Relaxed structures from a DFT study of the etch step CH3F(g) → CH3 (on 1 Si) + F (on 1 Si) (CH3F breaking its C-F bond) on bare 4H-SiC(11-20)

They can include metastable forms and reference structures, such as a clean host or a free molecule. Learned potentials proposed many of the starting structures, and made any amorphous part.

A slab (C57FH3Si56), relaxed in r2SCAN+rVV10 with the first 48 atoms held:
117
Lattice="10.6518 0 0 0 10.0683 0 0 0 25" pbc="T T F"
C 5.323 3.176 6
C 10.648 3.176 6
C 0.009 8.21 6
C 5.334 8.21 6
C 3.58 0.685 6.093
C 8.906 0.686 6.093
C 1.751 5.72 6.093
C 7.077 5.72 6.093
Si 0.177 4.915 6.233
Si 5.503 4.915 6.233
Si 5.154 9.95 6.233
Si 10.48 9.95 6.233
Si 3.742 2.418 6.278
Si 9.068 2.418 6.278
Si 1.589 7.452 6.278
Si 6.915 7.453 6.278
Si 2.654 0.008 7.533
Si 7.98 0.009 7.532
C 0.896 0.635 7.545
C 6.222 0.635 7.545
Si 0.884 2.519 7.497
Si 6.21 2.519 7.497
Si 2.677 5.043 7.533
Si 8.003 5.043 7.533
C 4.435 5.669 7.545
C 9.761 5.669 7.545
Si 4.447 7.553 7.497
Si 9.773 7.553 7.497
C 2.646 3.164 7.559
C 7.971 3.164 7.558
C 2.685 8.198 7.559
C 8.011 8.198 7.559
C 3.536 0.614 9.109
C 8.862 0.615 9.109
Si 3.553 2.506 9.117
Si 8.879 2.507 9.117
C 0.009 3.133 9.095
C 5.335 3.133 9.095
Si 0.018 5.021 9.114
Si 5.344 5.021 9.114
C 1.795 5.648 9.109
C 7.121 5.649 9.109
Si 1.778 7.54 9.117
Si 7.104 7.542 9.118
C 5.322 8.167 9.095
C 10.648 8.167 9.095
Si 5.313 10.055 9.114
Si 10.639 10.055 9.114
Si 7.987 -0.001 10.644
C 0.888 0.616 10.644
C 6.21 0.615 10.647
Si 0.883 2.511 10.645
Si 6.207 2.508 10.644
C 2.66 3.143 10.645
C 7.984 3.142 10.644
Si 2.667 5.028 10.645
Si 7.994 5.027 10.643
C 4.445 5.652 10.647
C 9.77 5.651 10.645
Si 4.447 7.548 10.644
Si 9.774 7.546 10.643
C 2.671 8.178 10.647
C 7.998 8.178 10.643
Si 2.667 10.067 10.649
Si 5.322 0.006 12.201
C 3.542 0.614 12.18
C 8.864 0.613 12.177
Si 3.551 2.504 12.177
Si 8.877 2.505 12.173
C 0.006 3.131 12.194
C 5.334 3.129 12.194
Si 0.015 5.018 12.175
Si 5.343 5.014 12.173
C 1.791 5.648 12.18
C 7.118 5.647 12.179
Si 1.773 7.54 12.172
Si 7.107 7.537 12.164
C 5.335 8.179 12.195
C 10.643 8.168 12.194
Si 10.643 10.059 12.177
C 0.911 0.632 13.74
C 2.641 3.161 13.729
C 7.967 3.161 13.731
C 4.428 5.678 13.742
C 9.754 5.669 13.746
Si 4.438 7.557 13.73
C 2.686 8.2 13.735
C 7.998 8.204 13.722
Si 2.68 0.021 13.77
Si 7.973 0.022 13.755
C 6.213 0.614 13.755
Si 0.883 2.516 13.793
Si 6.206 2.502 13.795
Si 2.671 5.036 13.757
Si 8 5.036 13.753
Si 9.767 7.552 13.789
Si 3.714 2.405 15.034
Si 9.067 2.418 15.013
Si 5.493 4.896 15.041
Si 1.574 7.447 14.996
Si 6.956 7.444 15.014
Si 10.491 9.954 15.045
Si 0.175 4.912 15.055
C 3.598 0.673 15.197
C 8.923 0.687 15.178
C 1.747 5.718 15.195
C 7.063 5.717 15.191
Si 5.288 0.03 15.295
C 5.302 3.175 15.271
C 10.647 3.177 15.289
C 0.001 8.211 15.282
C 5.316 8.215 15.321
F 6.05 0.432 16.64
H 4.46 6.616 16.617
C 4.607 7.706 16.591
H 3.609 8.152 16.688
H 5.161 7.981 17.491
